DFT results

TlGeS2 (Pnma) by r2SCAN+rVV10 => mass density 5.58 g/cm^3, formation energy with respect to competing phases -4 meV per atom, cohesive energy 3.61 eV/atom
Sn2Rb2O3 (R-3m) by r2SCAN+rVV10 => mass density 4.76 g/cm^3, formation energy with respect to competing phases -53 meV per atom, cohesive energy 4.04 eV/atom
chalcopyrite AlAgSe2 by r2SCAN => mass density 4.94 g/cm^3, formation energy with respect to competing phases -49 meV per atom, cohesive energy 3.62 eV/atom [observed: density 5.07 g/cm³ (chalcopyrite, X-ray)]
antifluorite Na2O by r2SCAN => mass density 2.50 g/cm^3, formation energy with respect to competing phases -391 meV per atom, cohesive energy 3.03 eV/atom [observed: density 2.395 g/cm³, cohesive energy 3.03 eV per atom (heats of formation)]